DFT results

PtTi₃ (No. 223) by LDA → DOS near EF (about ±0.4 eV) 1.177 states/eV per atom
Ga₂Al₂Ti₂CdLi (No. 42) by r2SCAN-L → DOS near EF (about ±0.4 eV) 0.382 states/eV per atom
Au3Al2 (Pnma) by HSE12s → DOS near EF (about ±0.4 eV) 0.191 states/eV per atom
Rh₂CoS₄ (No. 227) by LDA → DOS near EF (about ±0.4 eV) 0.571 states/eV per atom
Ni₆Pt₃Co₅ (No. 156), Al_Ni center (site 5 of 6), with 4.17% aluminum by N12 → DOS near EF (about ±0.4 eV) 1.340 states/eV per atom, spin polarisation of the electronic states near the Fermi level -64.18 %, total spin moment per cell 50.03 Bohr magnetons, largest atomic spin magnetic moment 1.768 Bohr magnetons
Ba6PtAu2P (R3), neutral Au vacancy (site 2 of 2), 40-atom cell by r²SCAN → DOS near EF (about ±0.4 eV) 0.745 states/eV per atom
Ga₅ZnAg₆ (No. 12) by GAM → DOS near EF (about ±0.4 eV) 0.309 states/eV per atom
In₄AgAu (No. 123), Pt_Ag center, site fraction 1/4 by MS1 → DOS near EF (about ±0.4 eV) 0.330 states/eV per atom
Ni₉LaMg₂ (No. 166) by LDA → DOS near EF (about ±0.4 eV) 1.150 states/eV per atom, spin polarisation of the electronic states near the Fermi level -16.79 %, largest atomic spin magnetic moment 0.185 Bohr magnetons
1T-TiSe2 (P-3m1), Nb substituting for Ti, 1 in 9 by r2SCAN+D3(BJ)-ATM → DOS near EF (about ±0.4 eV) 0.351 states/eV per atom
Pt9Pd2Sb (P4/mmm) by r2SCAN-L → DOS near EF (about ±0.4 eV) 1.210 states/eV per atom
Au4Ag (I4/mmm) by LDA → DOS near EF (about ±0.4 eV) 0.256 states/eV per atom
Mn₃NbTiHf (No. 139) by r²SCAN (remark: doubtful) → DOS near EF (about ±0.4 eV) 0.704 states/eV per atom, spin polarisation of the electronic states near the Fermi level -43.41 %, largest atomic spin magnetic moment 2.906 Bohr magnetons, enthalpy of mixing ΔH_mix from the P4/mmm end members Ti₂NbMn₃ and Hf₂NbMn₃ -14.46 meV atom⁻¹
Nb₇B₆S (No. 2), two solute atoms far from each other by rVV10 → DOS near EF (about ±0.4 eV) 0.383 states/eV per atom
BaCa4Zn (P4/mmm), neutral B interstitial, 24-atom cell by r²SCAN → DOS near EF (about ±0.4 eV) 1.038 states/eV per atom
Cu₄La₅P₄O₄Cl₂ (No. 139), neutral P_Cl center, cell size N_atoms = 38 by HSE06 (remark: doubtful: a missing or small moment may come from starting with too little spin, or none) → DOS near EF (about ±0.4 eV) 0.298 states/eV per atom
Mo₅Ta₂C₃N₄ (No. 187) by r²SCAN → DOS near EF (about ±0.4 eV) 0.405 states/eV per atom
AuInSn (P63mc) by r²SCAN → DOS near EF (about ±0.4 eV) 0.391 states/eV per atom
Sc2Rh5P2 (P4/mmm), neutral Sc-on-P antisite, 36-atom cell by rVV10 → DOS near EF (about ±0.4 eV) 0.538 states/eV per atom
PtRh₂ScB (No. 10), Ag_Pt center, site fraction 1/6 by HSE06 → DOS near EF (about ±0.4 eV) 0.225 states/eV per atom
Sn₂ZnAg₆ (No. 71), neutral Zn_Ag center (11-fold site), cell size N_atoms = 27 by LDA → DOS near EF (about ±0.4 eV) 0.314 states/eV per atom
L12 Rh₃Nb, Al_Rh center, with 16.7% aluminum by TPSS → DOS near EF (about ±0.4 eV) 0.666 states/eV per atom
Cu₂BaO₃ (No. 65) by SOGGA11 → DOS near EF (about ±0.4 eV) 0.319 states/eV per atom
rock-salt HfN (Fm-3m), Zn substituting for Hf, 1 in 16 by MVS → DOS near EF (about ±0.4 eV) 0.267 states/eV per atom
In₄Au₃Sb₂ (No. 156) by r²SCAN (remark: doubtful) → DOS near EF (about ±0.4 eV) 0.324 states/eV per atom
Fe₃Ce₄B₆ (No. 166) by GGA-PBEsol → DOS near EF (about ±0.4 eV) 1.195 states/eV per atom, spin polarisation of the electronic states near the Fermi level -1.76 %, largest atomic spin magnetic moment 2.466 Bohr magnetons
Ta5Ti3C8 (R3m), Si substituting for C (site 8 of 8), 4.17% Si by HSE06 → DOS near EF (about ±0.4 eV) 0.241 states/eV per atom
Sr2Pd3CuZn4 (P-4m2), Au substituting for Zn (site 3 of 3), 12.5% Au by r2SCAN+D3(BJ)-ATM → DOS near EF (about ±0.4 eV) 0.363 states/eV per atom
NbHfVC₃ (No. 156) by r2SCAN+SOC → DOS near EF (about ±0.4 eV) 0.316 states/eV per atom
NiAs-type CuSn, Au_Cu center, site fraction 1/16 by r²SCAN → DOS near EF (about ±0.4 eV) 0.288 states/eV per atom
Al₄Ni₂CoIr (No. 166) by r²SCAN → DOS near EF (about ±0.4 eV) 0.360 states/eV per atom, spin polarisation of the electronic states near the Fermi level -18.29 %, largest atomic spin magnetic moment 1.263 Bohr magnetons
BiSb2GaTe6 (P1), As substituting for Te (site 2 of 6), 1 in 18 by rVV10 (remark: doubtful: the cells may differ in a second way, such as a distortion that only some of them made, so their differences needn't come from the stated change) → DOS near EF (about ±0.4 eV) 0.345 states/eV per atom